Simulation summary

Crystal & Space group & observed & Theory & Result \\
\hline
CuBe$_2$BS$_4$ & I$\bar{4}$2m, #121 & - & r2SCAN & mass per unit volume 3.21 g cm⁻³; energy relative to competing phases 0 meV per atom; cohesive energy (E$_{coh}$) 4.51 eV/atom \\
scandium oxide (Sc$_2$O) & Pn$\bar{3}$m, #224 & - & r²SCAN+rVV10 & mass per unit volume 3.19 g cm⁻³; energy relative to competing phases 200 meV per atom; cohesive energy (E$_{coh}$) 5.75 eV/atom; Fermi-level density of states 0.82 per eV per atom \\
Bi4Ni4O11 & Pnma & - & r²SCAN+U & mass per unit volume 8.31 g cm⁻³ \\
LiNiAl2 & Fm-3m & - & r2SCAN & mass per unit volume 4.00 g cm⁻³; energy relative to competing phases -15 meV per atom; cohesive energy (E$_{coh}$) 3.83 eV/atom; Fermi-level density of states 0.25 per eV per atom \\
ordered LuI$_{0.5}$Br$_{2.5}$ & F222, #22 & - & r2SCAN & mass per unit volume 3.80 g cm⁻³; energy relative to competing phases 19 meV per atom; cohesive energy (E$_{coh}$) 4.05 eV/atom \\
cubic GeTe & - & density 6.19 g/cm³ (β, cubic); GeTe (R3m): cohesive energy 3.05 eV per atom (heats of formation) & r²SCAN+rVV10 & mass per unit volume 6.33 g cm⁻³; energy relative to competing phases 49 meV per atom; cohesive energy (E$_{coh}$) 3.30 eV/atom \\
Ti$_7$NbN$_8$SBr$_7$ & P4mm, #99 & - & r2SCAN & mass per unit volume 3.62 g cm⁻³; energy relative to competing phases 60 meV per atom; cohesive energy (E$_{coh}$) 5.23 eV/atom \\
As$_2$Se$_2$S & C2/m, #12 & - & r²SCAN+rVV10 & mass per unit volume 4.76 g cm⁻³; energy relative to competing phases 36 meV per atom; cohesive energy (E$_{coh}$) 3.04 eV/atom \\
ScNi$_4$In intermetallic & F$\bar{4}$3m, #216 & - & r2SCAN & mass per unit volume 8.21 g cm⁻³; energy relative to competing phases -54 meV per atom; cohesive energy (E$_{coh}$) 4.57 eV/atom; Fermi-level density of states 0.74 per eV per atom \\
PbY$_4$Si$_3$O$_{13}$ & P6$_3$, #173 & - & r2SCAN & mass per unit volume 5.37 g cm⁻³; energy relative to competing phases 6 meV per atom; cohesive energy (E$_{coh}$) 6.69 eV/atom \\
ordered Hf$_{0.25}$Ti$_{0.75}$O$_2$ & P$\bar{4}$m2, #115 & - & r²SCAN+U & mass per unit volume 5.15 g cm⁻³; energy relative to competing phases 26 meV per atom \\
tetragonal SnF$_2$ & - & SnF2 (C2/c): cohesive energy 3.81 eV per atom (heats of formation); SnF2 (monoclinic, C2/c): density 4.87 g/cm³ (single crystal) & r²SCAN+rVV10 & mass per unit volume 4.99 g cm⁻³; energy relative to competing phases 16 meV per atom; cohesive energy (E$_{coh}$) 4.14 eV/atom \\
MnNiSi4 & P4/mmm & - & r2SCAN & mass per unit volume 4.67 g cm⁻³; cohesive energy (E$_{coh}$) 4.64 eV/atom; Fermi-level density of states 0.222 per eV per atom \\
CuIn intermetallic & P6$_3$/mmc, #194 & - & r²SCAN+rVV10 & mass per unit volume 8.08 g cm⁻³; energy relative to competing phases 79 meV per atom; cohesive energy (E$_{coh}$) 3.37 eV/atom; Fermi-level density of states 0.43 per eV per atom \\
niobium nickel selenide (Nb$_2$NiSe$_6$) & P$\bar{3}$m1, #164 & - & r²SCAN+rVV10 & mass per unit volume 6.32 g cm⁻³; energy relative to competing phases 19 meV per atom; cohesive energy (E$_{coh}$) 4.63 eV/atom; Fermi-level density of states 0.47 per eV per atom \\
Ba$_2$SnSbO$_6$ & P4/mmm, #123 & - & r²SCAN+rVV10 & mass per unit volume 6.95 g cm⁻³; energy relative to competing phases 39 meV per atom; cohesive energy (E$_{coh}$) 5.18 eV/atom; Fermi-level density of states 0.05 per eV per atom \\